* elementary step CH₂OH* + * → CHOH* + H* on NbSi₂(101̄2) with Si termination: RPBE//rev-vdW-DF2 (remark: not checked against measurements; the surface itself rearranges) reaction energy (each species adsorbed separately) 0.46 eV
* Ru(0001), with a quarter layer of O in hcp hollows (2×2), C atom (bonded to 2 H and 2 C; 1.9 Å above the adsorbate-free surface's top heavy atom) of intact adsorbed butanal, coverage 0.99 per nm²: r2SCAN ΔSCF on r2SCAN+rVV10 geometries (remark: its lab check passed, but had no case like this) core-level C 1s binding energy (from the Fermi level, calibrated to one measured line) 284.23 eV
* glassy InGaZnO₄, O atom (bonded to 3 Ga; 3.83 Å from the defect) at an O vacancy (charge +2; the missing O was bonded to 1 In and 2 Ga; nearest metals Ga at 1.9 Å, Ga at 2.2 Å, In at 2.3 Å, Zn at 2.8 Å and Zn at 2.9 Å): DFT-r2SCAN (remark: not checked against measurements; a learned potential made the glass; without the cell's charged background, about 0.2 eV higher per unit of positive charge; with the core hole its sign may differ) initial-state O 1s binding-energy shift (relative to its element's mean in the defect-free film) -0.10 eV, initial-state O 1s binding-energy shift (relative to the same atom without the defect) -0.18 eV
* cubic AlAs, calcium substituting for aluminum (Ca_Al), under the most favourable growth conditions for the dopant, Δμ_Ca = -2.56 eV and Δμ_Al = -1.21 eV relative to the elemental phases: r2SCAN with HSE06 band edges (remark: not checked against measurements) formation energy with Fermi level at valence band top (charge +1) 2.19 eV, formation energy with Fermi level at valence band top (charge -1) 2.96 eV, formation energy with Fermi level in mid gap 1.91 eV
* gaseous BCl2(NEt2), name: dichloro(diethylamino)borane: ωB97M-V//ωB97X-D3(BJ) N 2p share of the orbital emptied by vertical ionization 58 %, Cl 3p share of the orbital emptied by vertical ionization 14 %, C 2p share of the orbital emptied by vertical ionization 14 %, H 1s share of the orbital emptied by vertical ionization 6 %, B 2p share of the orbital emptied by vertical ionization 5 %, root-mean-square radius of the orbital emptied by vertical ionization 1.8 Å
* butanal adsorbed on hydroxylated anatase TiO2(001), with 4.7 terminal OH per nm², molecular adsorption, coverage 0.78 nm⁻²: r2SCAN+rVV10 (remark: not checked against measurements; the real surface's reconstruction is left out; at best metastable, as a reacted form is lower in r2SCAN+rVV10; a bond of the surface opens) adsorption energy (negative if bound) -0.85 eV
* cyclo[C(CCH)CHCHCHCH](ads) on CoAl(110), Al/Co-terminated: rev-vdW-DF2 shortest bond from adsorbate C to surface Co 2.04 Å, shortest bond from adsorbate C to surface Al 2.05 Å, longest C-C bond length within the adsorbate 1.49 Å
* free-standing ZrO₂ slab (parent phase: polar orthorhombic Pca21, orientation: (010), cation layers: 2), polar axis along c, 2 H₂O adsorbed on each surface per 27 Å² cell: one-shot HSE06 on r2SCAN+rVV10 orbitals and geometries (remark: this method missed its lab check; sensitive to the arrangement of H; the k-mesh can miss a band edge) ionisation energy (from the bulk band edge, mean of both faces) 7.76 eV
* gaseous Ti(SH), name: (sulfanyl)titanium: PBE0-D3(BJ)//ωB97X-D3(BJ) (remark: not checked against measurements; not a one-electron transition, so may not be a spectrum's first strong band) vertical ionization energy 6.76 eV
* gas-phase ion-pair formation e⁻ + Rh(iPr-amd)(CO) → Rh(iPr-amd)⁻ + CO⁺ + e⁻, iPr-amd: N,N'-diisopropylacetamidinato: PBE0-D3(BJ)//ωB97X-D3(BJ) (remark: not checked against measurements; a ground state's spin is unsure) thermochemical threshold energy at 0 K 16.05 eV
* gaseous NbF5(C2H4)⁺, doublet, in loosely held pieces, cation of: (ethylene)pentafluoroniobium: ωB97X-D3(BJ) (remark: DFT may falsely share the charge between the ion's pieces) shortest Nb-F distance 1.815 Å, shortest Nb-C distance 3.922 Å
* Gd-substituted Al₀.₆₇Sc₀.₃₃N in the rocksalt structure (Gd cation-site fraction 12.5%), fully relaxed, single Al₂₆Sc₁₆Gd₆N₄₈ SQS: HSE06 on r2SCAN+rVV10 geometries (remark: this method missed its lab check; 4f levels left out) computed band gap (counting any defect levels) 1.94 eV
* Sc-substituted GaN in the rocksalt structure (Sc cation-site fraction 37.5%), fully relaxed, single Ga₃₀Sc₁₈N₄₈ SQS: r2SCAN+rVV10 lattice constant a 4.328 Å
* the gas-phase reaction CH3NHCN → CH3 + NHCN: r2SCAN+rVV10//PBE0-D3(BJ) reaction enthalpy at 298 K 277.4 kJ/mol
* oxygen interstitial defect in a-Ga-Zn-O, Ga/Zn = 1/5, site hosting a peroxo group at defect charge 0, one O neighboring Ga at 1.94 Å and Zn at 2.05 and 2.23 Å, its partner Zn at 1.97 and 2.14 Å, Fermi level at the bottom of the conduction band, with respect to 1/2 O₂: DFT-r2SCAN (remark: a learned potential made the glass; not checked against measurements, and a related check on crystals missed; one site in one model) formation energy (charge 0) 0.76 eV, formation energy (charge -2) -1.12 eV
* AlNi₃ (Pm3̄m, no. 221), carbon interstitial (Cᵢ), most stable position, C coordination: 6 Ni: DFT-r2SCAN (remark: run without spin, though r2SCAN would give the crystal moments) vibrational energy ħω of C in the fixed host (lowest of three modes) 86 meV, vibrational energy ħω of C in the fixed host (middle of three modes) 86 meV, vibrational energy ħω of C in the fixed host (highest of three modes) 86 meV